DFT results

Formula & System & Functional & Remark & Result \\
\hline
Zr at the Ir(111)/β-Si3N4(0001) coincidence interface & A = 1.60 nm² per solute, coincidence lattice of 25:3 surface meshes, azimuthal rotation 30°, Si3N4 strained by 3.2% and 3.2% & PBEsol & not checked against measurements; an idealized interface, with no sites tried inside the Si3N4 & impurity segregation energy from substitutional solution in bulk iridium, energetically most favourable site (negative if bound) -1.97 eV \\
Sn at the Σ5 (310)[001] symmetric tilt grain boundary in fcc Ir & substituting for Ir 2.9 Å from the boundary plane, one solute atom per 0.94 nm² & r²SCAN & this method missed its lab check & dopant or impurity segregation energy, bulk Ir substitutional site as zero (negative if trapped) 0.05 eV \\